Computed values

Task: estimate the ωB97M-V//ωB97X-D3(BJ) result for gaseous SFCl (name: chlorofluorosulfur).
Answer: proportion of S 3p character in the vertically ionised molecular orbital 69 %, proportion of Cl 3p character in the vertically ionised molecular orbital 22 %, proportion of F 2p character in the vertically ionised molecular orbital 9 % and RMS radius of the orbital vacated by vertical ionization 1.5 Å

Q: What does HSE06 (relaxed in HSE06) give for N_O in amorphous In-Ga-Zn-O (In:Ga:Zn = 3:2:1) (at an O site originally bonded to Ga at 1.86 Å, Ga at 1.95 Å, In at 2.15 Å) (remark: a learned potential made the glass; not checked against measurements, and a related check on crystals missed; one site in one model)?
A: The (+/0) charge transition level below the CBM is 0.74 eV, the (0/−) charge transition level below the CBM is 0.56 eV, the (+/−) charge transition level above the VBM is 1.95 eV, the (+/0) charge transition level above the VBM is 1.86 eV and the (0/−) charge transition level above the VBM is 2.04 eV.

Task: estimate the harmonic transition-state theory on RPBE//rev-vdW-DF2 result for the reaction CCH2CH2CCCH2CHC* → CCH2CH2CCCHCHC* + H* on Ir(111).
Answer: lg(k_fwd/s⁻¹) at 200 °C 3.2, lg(k_fwd/s⁻¹) at 300 °C 5.0, lg(k_fwd/s⁻¹) at 400 °C 6.3 and base-10 logarithm of the per-site reverse rate constant in s⁻¹ at 300 °C and unit coverages 3.5

Q: What does scalar-relativistic r²SCAN give for an isolated Ba⁰–Ir⁰ atom pair (lowest electronic state found, spin-unrestricted)?
A: The number of unpaired electrons (n_α − n_β) at r = 1 Å is 1, the number of unpaired electrons (n_α − n_β) at r = 1.1 Å is 1, the number of unpaired electrons (n_α − n_β) at r = 1.2 Å is 1, the number of unpaired electrons (n_α − n_β) at r = 1.3 Å is 1, the number of unpaired electrons (n_α − n_β) at r = 1.4 Å is 1 and the number of unpaired electrons (n_α − n_β) at r = 1.5 Å is 1.

Q: What does LAK on r²SCAN geometries give for a Ga atom (neighbours O at 1.81, 1.81 and 1.84 Å; nearest metal Ga at 2.99 Å; 1.78 Å from the defect) at an O vacancy (charge +1; the missing O was bonded to 2 Ga and 1 Zn; nearest metals Ga at 1.7 Å, Ga at 1.8 Å, Zn at 2.0 Å, In at 3.7 Å and Zn at 3.8 Å) in InGaZnO4 (amorphous) (remark: not checked against measurements; a learned potential made the glass; the isotropic part lacks core polarization; this form is never the stable one in HSE06)?
A: The isotropic ⁶⁹Ga hyperfine interaction A_iso is 739 MHz, the ⁶⁹Ga hyperfine tensor principal component with the smallest absolute value is 696 MHz, the ⁶⁹Ga hyperfine tensor eigenvalue of second-largest magnitude is 698 MHz and the principal ⁶⁹Ga HFCC (largest in magnitude) is 822 MHz.

Q: What does r2SCAN give for an H atom (neighbours Ga at 1.56 Å (which has 3 O), Ga at 2.08 Å (4 O); nearest O at 2.39 and 2.51 Å) at an O vacancy holding one H (charge +1; as H on metal; the missing O was bonded to 2 In and 2 Ga; nearest metals In at 2.2 Å, Ga at 2.4 Å, Ga at 2.4 Å, In at 2.8 Å and Ga at 3.4 Å) in amorphous In-Ga mixed oxide with a molar In-to-Ga ratio of 1:1 (remark: such values missed their lab check, which had only other elements; a learned potential made the glass)?
A: The NQCC C_Q for ²H is 0.076 MHz and the electric-field-gradient (EFG) asymmetry η is 0.20.

Task: estimate the r²SCAN with HSE06 band edges result for Cl on O's site in Si2ON2 [Cmc21] (remark: the carriers may be the host's own; the host's gap may be too narrow; the carriers probably lie mostly on the host's atoms; this method missed its lab check).
Answer: (+/−) charge transition level above the VBM 4.06 eV and (+/−) charge transition level below the CBM 2.55 eV

Task: estimate the r²SCAN on HSE06 geometries result for the (F_O–V_O) defect complex in alpha-aluminum(III) oxide [R-3c] (charge 0, spin 1/2, about C1 symmetry, nucleus: Al with 3 O at 1.87 to 2.05 Å, with the most spin).
Answer: quadrupole coupling constant C_Q(²⁷Al) -12.3 MHz and atomic spin population (Voronoi partitioning) 0.254 electrons

Task: estimate the r²SCAN+rVV10 result for a free-standing (01-11) film of 6 cation layers cut from hexagonal (P-3m1) La2O3 (indexed on a 3.9 × 3.9 × 6.1 Å cell, 2×1 cell, with 5 H2O taken up on each face per 55 Å² cell) (remark: not checked against measurements).
Answer: effective co-ordination number of cation layer 1, counting inwards from each face and averaging the two 7.0, effective co-ordination number of cation layer 2, counting inwards from each face and averaging the two 6.0 and effective co-ordination number of cation layer 3, counting inwards from each face and averaging the two 5.9

Task: estimate the r²SCAN on r²SCAN+rVV10 geometries result for one HF molecule in carbon-doped oxide (SiCOH) with two CH3 for every three Si (amorphous Si27C18O45H54 model) (at one cell's lowest site, centred 2.37 Å from the nearest atom of the undisturbed glass, closest contact H to O 1.61 Å) (remark: not checked against measurements; the glass is a bond-switching model).
Answer: solution energy (relative to the free gas, negative if bound) -0.45 eV

Q: What does r²SCAN+rVV10 give for the etch step HCl(g) → Cl (on 1 Zr) + H (on 1 O) (HCl splitting its H-Cl bond, starting over Zr and O) on fluorinated monoclinic ZrO2(-111), with 18.0 F per nm² (1.33 nm² cell) (remark: the saddle covers only a later part of the step; the surface is metastable, as it has a lower form)?
A: The scissile Cl–H bond length in the transition structure is 1.59 Å and the transition-state imaginary frequency ν‡ (lower limit) is 531 cm^-1.

Q: What does r²SCAN on HSE06 geometries give for the (P_Si–P_Si) defect complex in β-trisilicon tetranitride (charge +1, spin 1/2, about C1 symmetry, nucleus: P with 4 N at 1.58 to 1.67 Å, part of the defect, 3.11 Å from the atom with the most spin) (remark: this charge is never the stable one; the isotropic part lacks core polarization)?
A: The ³¹P isotropic hyperfine interaction a_iso is 128 MHz and the b(³¹P) (A∥ = a + 2b) is 17.5 MHz.

Q: What does r2SCAN give for Ba-substituted polar orthorhombic HfO2 with Ba on 3.12% of cation sites and 1.56% of the O sites vacant to compensate it ((111) film at -1% biaxial strain, one quasi-random Hf31BaO63 cell, single domain, axis 1 the long one and 3 along the polarization as counted from fluorite) (remark: not checked against measurements)?
A: The stiffness tensor element c11 is 395 GPa, the stiffness tensor element c22 is 385 GPa, the stiffness tensor element c33 is 387 GPa, the stiffness tensor element c23 is 127 GPa, the stiffness tensor element c13 is 118 GPa and the stiffness tensor element c12 is 149 GPa.

Q: What does B2GP-PLYP-D3(BJ)//ωB97X-D3(BJ) give for the gas-phase dissociative ionization e⁻ + NHiPr → MeCH=NH + CH3⁺ + 2 e⁻ (parent molecule: isopropylaminyl radical) (remark: not checked against measurements)?
A: The thermodynamic threshold (T = 0 K) is 10.41 eV.

Task: estimate the optB88-vdW//rev-vdW-DF2 result for CH2CHC(a) → CHCHC(a) + H(a) on the Co(0001) facet (remark: the same calculation in rev-vdW-DF2 missed its lab check).
Answer: activation energy from the adsorbed reactant 0.50 eV

Q: What does scalar-relativistic r²SCAN give for an isolated S⁰–Y⁰ atom pair (lowest electronic state found, the interaction energy over the bare nuclei's repulsion) (remark: not checked against measurements)?
A: The Coulomb screening factor for atoms 0.2 Å apart is 0.253, the Coulomb screening factor for atoms 0.25 Å apart is 0.194, the Coulomb screening factor for atoms 0.3 Å apart is 0.152, the Coulomb screening factor for atoms 0.35 Å apart is 0.123, the Coulomb screening factor for atoms 0.4 Å apart is 0.101 and the Coulomb screening factor for atoms 0.45 Å apart is 0.0828.

Q: What does r²SCAN+rVV10 give for Ti_4 cluster on monolayer WSe2 (unreacted with the surface) (remark: this method missed its lab check)?
A: The energy of the heaped or upright form less the flat-lying form is -0.53 eV.

Q: What does PBEsol give for rutile TiO2 with 2 Sc_Ti and 1 V_O per 16-f.u. cell (lowest arrangement found, stress-free, space group P1, the ideal rutile cell's axes a ≤ b) (remark: the same calculation in PBEsol on the r2SCAN+rVV10 structure missed its lab check; the rutile cell can't hold a distortion that may lower it)?
A: The optical relative permittivity parallel to a is 6.37, the electronic dielectric constant ε_∞ along b is 6.36 and the high-frequency dielectric constant along c is 7.47.

Q: What does PBE0-D3(BJ)//ωB97X-D3(BJ) give for the capture of a free electron by vapor-phase Cr(PF3)3 with dissociation to Cr(PF3)2⁻ + PF3 (remark: not checked against measurements; a ground state's spin is unsure)?
A: The thermodynamic threshold (T = 0 K) is -0.33 eV.

Task: estimate the optB88-vdW//r²SCAN+rVV10 result for MoO2Cl2 adsorbed on a full inhibitor layer of isopropanol (bound by iPrOH → C3H7O* + ½ H2; 3.9 per nm²) on bare (110) face of molybdenum (1.54 nm² cell) (remark: not checked against measurements).
Answer: molecular adsorption energy, E(surface + molecule) − E(surface) − E(molecule) -1.06 eV

Task: estimate the rev-vdW-DF2 result for the (Cp)* → CHCHCHCHCH* step on the Rh(111) surface (remark: not checked against measurements).
Answer: surface reaction energy ΔE, each adsorbate in its own cell 0.36 eV

Q: What does LAK on r²SCAN geometries give for 4H-SiC (P63mc) doped with tin to 1.0×10²¹ cm⁻³ (2.08% of the carbon sites) (periodic array of neutral dopants, site beside 4 Si (hexagonal), at the undoped r2SCAN lattice, site symmetry 3m, no spin-orbit coupling) (remark: not checked against measurements; another form is close in energy, and other methods may prefer it; the valence band edge is ill-defined)?
A: The dopant-induced energy shift of the lowest-lying state split from the valence-band edge is -0.225 eV, the spectral weight w of the lowest-lying state split from the VB edge is 69 %, the dopant-induced energy shift of the second-lowest-lying state split from the valence-band edge is 0.845 eV and the spectral weight of the second-lowest sublevel of the split valence band edge is 25 %.

Task: estimate the r²SCAN+rVV10 result for the reaction Si-O + H2O → Si-OH + H-O of one molecule with one Si-O bond in amorphous phase of MgSiO3 (at one 1.61 Å bond picked as typical, with the attacked Si bonded to 4 O, and the leaving O to 1 Si and 3 Mg at angles of 82°, 99° and 113° to the bond, with the molecule beside it, before it reacts) (remark: a learned potential made the glass; other bonds change too).
Answer: net Bader charge of the silicon atom under attack 3.23 e, Bader charge on the leaving O atom -1.63 e, QTAIM charge of the molecule's O atom -1.35 e and Bader charge on the transferred H atom 0.61 e

Q: What does transition-state theory on HSE06-D3(BJ)//r²SCAN+rVV10 give for the reaction O-H* + MoCl5 → O-MoCl4* + HCl at a full inhibitor layer of (dimethylamino)trimethylsilane (bound by SiMe3(NMe2) + H* → SiC3H9* + C2H7N; 2.7 per nm²), less one molecule per cell, on amorphous WO3 with an OH density of 4.1 nm⁻², as a model of native W oxide (1.46 nm² cell, gas at 10 Pa) (remark: not checked against measurements; a product has no bond to the surface, and might desorb; a surface atom is drawn up, over an unknown barrier; from a constrained structure, not a true saddle; its electronic state is in doubt; may be too low, as electrons probably enter the slab's coarsely sampled conduction band; one patch of a glass that a learned potential made; with estimated vibrations)?
A: The base-10 logarithm of the reverse rate coefficient in s⁻¹ at 400 °C is 3.5.

Task: estimate the r²SCAN+rVV10 result for AlMe2Cl adsorbed on bare Ge(100), with buckled dimers (p(2×2)) (coverage 0.78 per nm², intact) (remark: at best metastable, as a reacted form is lower in r2SCAN+rVV10).
Answer: deformation energy of the surface 0.30 eV, adsorbate distortion energy 0.92 eV, E_int between the deformed adsorbate and surface -2.75 eV and ΔE_c,nl on adsorption (nonlocal dispersion term) -0.32 eV

Task: estimate the r2SCAN result for heavily iodine-doped β-Ga2O3 (C2/m) with dopants occupying 2.78% of the oxygen sites (1.6×10²¹ atoms/cm³) (periodic array of neutral dopants, site beside 3 Ga (1 of them tetrahedral), at the undoped r2SCAN lattice, no spin-orbit coupling) (remark: not checked against measurements; forms that distort the whole host were lower; the valence band edge is ill-defined).
Answer: computed mean energy of the second-lowest impurity band in the gap (above the valence band edge) 0.73 eV, computed bottom of the second-lowest impurity band in the gap (above the valence band edge) 0.62 eV, computed top of the second-lowest impurity band in the gap (above the valence band edge) 0.84 eV, filling of the second-lowest impurity band in the gap 100 %, share on I of the second-lowest impurity band in the gap 42 % and share on I's neighbors of the second-lowest impurity band in the gap 1 %

Q: What does PBEsol + Boltzmann transport give for vanadium aluminium carbide MAX phase [P6_3/mmc] (remark: the same calculation in r2SCAN missed its lab check)?
A: The phonon-limited electrical resistivity along a at 295 K is 12.1 μΩ·cm, the phonon-limited electrical resistivity along c at 295 K is 47.1 μΩ·cm and the direction-averaged phonon-limited resistivity at 295 K is 16.0 μΩ·cm.

Q: What does HSE06 give for Mo_B in monoclinic Al7BN8 [Cm] (an ordered alloy)?
A: The nearest-neighbour distance d_NN of Mo (neighbour: N), charge 0 is 2.08 Å, the magnitude of the Mo displacement from its lattice site for defect charge 0 is 0.28 Å, the nearest-neighbour distance d_NN of Mo (neighbour: N), charge -1 is 2.15 Å, the magnitude of the Mo displacement from its lattice site for defect charge -1 is 0.27 Å, the nearest-neighbour distance d_NN of Mo (neighbour: N), charge -3 is 2.14 Å and the magnitude of the Mo displacement from its lattice site for defect charge -3 is 0.25 Å.

Task: estimate the r²SCAN+rVV10 result for the reaction CH3* + H* → CH4(g) (recombinative desorption) at two neighbouring top atoms (Ga-CH3 and Ga-H) on otherwise H-capped GaN(0001) (in-plane strain ε = −3.0%) (H on three top atoms in four, 0.99 nm² cell).
Answer: Bader charge of the reacting H atom at the transition state 0.09 e and Bader charge of the reacting C atom at the transition state -0.42 e

Task: estimate the r2SCAN result for interstitial Si diffusion in cubic hafnium(III) nitride (HfN) [Fm-3m].
Answer: Bader charge on Si in the most stable configuration -0.70 e, m_Si, lowest-energy state 0.0 Bohr magnetons, relaxation volume in the lowest-energy state 22.7 Å³ and closest Si-N contact in the lowest-energy structure 1.71 Å

Task: estimate the PBEsol result for the band of the rock of CH3 bonded to Si (mixed with the motion of the slab's own bonds; 16 modes per cell) on α-cristobalite SiO2(101) with 4.9 Si-CH3 per nm² (1.6 nm² cell) (remark: such values missed their lab check in r2SCAN+rVV10; less sure, as it couples to atoms that were held).
Answer: ω_harm (intensity-weighted mean) 775 cm^-1

Q: What does r²SCAN+rVV10 give for the reaction SiH3CH3(g) → SiH3* + CH3* (dissociative adsorption) at two top atoms that surface each other across a trough (bare Si and bare Si) on otherwise H-saturated Si(110) (1.25 nm² cell) (remark: this method missed its lab check on barriers)?
A: The energy barrier measured from the adsorbed state is 0.63 eV, the apparent activation energy (TS relative to the separated reactants) is 0.39 eV, the reverse activation barrier E_a(rev) is 2.60 eV and the energetic span of the reaction path (largest rise from any state to a later one) is 0.63 eV.